DFT-PBEsol predicts that monoclinic intermetallic BaSr3Au4Sn4 (C2/m) has a cell volume per atom of 27.4 Å³/atom.

DFT-r2SCAN gives a (110) film of intermetallic AuCu2Zn (approximately 9 Å in thickness, {101}-oriented in the parent tetragonal frame, silver in place of the outermost gold) (remark: doubtful) an average DOS within approximately ±0.2 eV of the Fermi level of 0.296 states/eV per atom.

PBEsol+SOC gives the (001) surface of FePd3Cu (Cmcm) (3.9 Å film) a total magnetic moment per atom of 0.87 Bohr magnetons per atom.

DFT-HSE06 gives the (010) surface of K2CdO2 (Pbcn) (6.1 Å film) a ⟨d_NN⟩ of 2.281 Å, an extent of the slab's atomic coordinates along the surface normal of 4.921 Å and a shortest interatomic distance of 2.110 Å.